Calculated properties

Formula & Symmetry & Method & Remark & Result \\
\hline
AlLuSi & Cmcm & RPBE & not checked against measurements & dimensionless electron–phonon coupling λ$_{el}$-ph 0.282; transport electron-phonon coupling constant λ$_{tr}$ along a 0.290; b-axis transport EPC constant 0.282; λ$_{tr}$ along the c axis 0.267; ω$_{log}$ 19.8 meV \\
Ni$_4$W & I4/m & r2SCAN + spin-orbit coupling & not checked against measurements & dimensionless electron–phonon coupling λ$_{el}$-ph 0.235; transport electron-phonon coupling constant λ$_{tr}$ along a 0.286; λ$_{tr}$ along the c axis 0.287; ω$_{log}$ 21.6 meV \\
MoB-type BW & - & RPBE & not checked against measurements & dimensionless electron–phonon coupling λ$_{el}$-ph 0.478; transport electron-phonon coupling constant λ$_{tr}$ along a 0.547; λ$_{tr}$ along the c axis 0.459; ω$_{log}$ 23.0 meV \\